Computed values

At the r2SCAN+rVV10 on r2SCAN geometries level, amorphous ZrO<sub>2</sub> with one added Rh atom (Fermi level in the centre of the gap) (remark: not checked against measurements; a learned potential made the glass) shows a most stable charge state of 1 e. At the HSE06 on r2SCAN geometries level, amorphous HfO<sub>2</sub> with one added K atom (Fermi level in the centre of the gap) (remark: not checked against measurements; a learned potential made the glass) shows a most stable charge state of 1 e. At the HSE06 on r2SCAN geometries level, amorphous Al<sub>2</sub>SiO<sub>5</sub> with one added Ir atom (Fermi level in the centre of the gap) (remark: not checked against measurements; a learned potential made the glass) shows a most stable charge state of 1 e. At the DD-PBE0 on r2SCAN geometries level, a single Ag impurity atom in H-free SiOC glass with 9% C (Fermi level in the centre of the gap) (remark: not checked against measurements; the glass is a bond-switching model) shows a most stable charge state of 1 e. At the PBEsol on r2SCAN geometries level, a single Ge impurity in carbon-doped silicon oxide (SiCOH) with 25% CH<sub>2</sub> bridging (Fermi level in the centre of the gap) (remark: not checked against measurements; the glass is a bond-switching model; no lower charge was tried) shows a most stable charge state of 0.00 e. At the HSE06 on r2SCAN geometries level, sulfur on the arsenic sublattice at the As-core 90° Shockley partial dislocation in aluminium arsenide [F-43m] (Burgers vector 1/6⟨112⟩, line along ⟨110⟩, glide plane (111), core structure: glide set, with the double-period reconstruction, one defect per 16.1 Å of line) (remark: not checked against measurements) shows an equilibrium charge state q at the dislocation core for E<sub>F</sub> = E<sub>VBM</sub> + E<sub>g</sub>/2 of -1 e and a most stable charge state in the bulk with the Fermi level at mid-gap of 1 e. At the HSE06 on r2SCAN geometries level, Fe_Si at the C core of the 90° Shockley partial dislocation in carborundum [F-43m] (Burgers vector 1/6⟨112⟩, line along ⟨110⟩, glide plane (111), core structure: glide set, with the double-period reconstruction, one defect per 12.3 Å of line) (remark: not checked against measurements) shows an equilibrium charge state q at the dislocation core for E<sub>F</sub> = E<sub>VBM</sub> + E<sub>g</sub>/2 of 0.00 e, a most stable charge state in the bulk with the Fermi level at mid-gap of -1 e, a charge transition level ε(0/-1) at the dislocation core, relative to the bulk VBM of 1.64 eV, an ε(+2/+1) − E<sub>VBM</sub> in the bulk of 0.12 eV, an ε(+1/0) − E<sub>VBM</sub> in the bulk of 0.57 eV and an ε(0/-1) − E<sub>VBM</sub> in the bulk of 0.97 eV. At the HSE06 on r2SCAN geometries level, amorphous Ta<sub>3</sub>N<sub>5</sub> with one added Y atom (Fermi level in the centre of the gap) (remark: not checked against measurements; a learned potential made the glass) shows a most stable charge state of 3 e. At the HSE06 on r2SCAN geometries level, an extra Sr atom in phosphosilicate glass with one P to eight Si (Fermi level at mid-gap) (remark: not checked against measurements; the glass is a bond-switching model) shows a most stable charge state of 2 e. At the HSE06 on r2SCAN geometries level, interstitial Cu at the In core of the 90° Shockley partial in InP [F-43m] (Burgers vector 1/6⟨112⟩, line along ⟨110⟩, glide plane (111), core structure: glide set, with the double-period reconstruction, one defect per 16.7 Å of line) (remark: not checked against measurements) shows an equilibrium charge state q at the dislocation core for E<sub>F</sub> = E<sub>VBM</sub> + 64% of E<sub>g</sub> of 1 e and an equilibrium charge state q in the bulk for E<sub>F</sub> = E<sub>VBM</sub> + 64% of E<sub>g</sub> of 1 e. At the r2SCAN level, an added nickel atom in amorphous SiO<sub>2</sub> of normal density made by bond switching (Fermi level in the centre of the gap) (remark: not checked against measurements; the glass is a bond-switching model) shows a most stable charge state of 1 e. At the PBEsol on r2SCAN geometries level, an extra Sn atom in porous organosilicate glass (SiCOH) with two methyl groups to three Si (Fermi level in the centre of the gap) (remark: not checked against measurements; the glass is a bond-switching model; a higher charge may be more stable; no lower charge was tried) shows a most stable charge state of 0.00 e. According to HSE06 on r2SCAN geometries, amorphous Si<sub>4</sub>O<sub>5</sub>N<sub>2</sub> with one added Ir atom (Fermi level in the centre of the gap) (remark: not checked against measurements; a learned potential made the glass) has a most stable charge state of 0.00 e. According to r2SCAN, amorphous Si<sub>3</sub>N<sub>4</sub> with one added V atom (Fermi level in the centre of the gap) (remark: not checked against measurements; a learned potential made the glass; no lower charge was tried; the guest binds to a flaw of the glass in some cells) has a most stable charge state of 0.00 e. At the DD-PBE0 on r2SCAN geometries level, amorphous Si<sub>2</sub>N<sub>2</sub>O with one added Sn atom (Fermi level in the centre of the gap) (remark: not checked against measurements; a learned potential made the glass; no lower charge was tried; the guest binds to a flaw of the glass in some cells) shows a most stable charge state of 0.00 e. At the HSE06 on r2SCAN geometries level, amorphous Y<sub>2</sub>Si<sub>2</sub>O<sub>7</sub> with one added Rh atom (Fermi level in the centre of the gap) (remark: not checked against measurements; a learned potential made the glass) shows a most stable charge state of 1 e.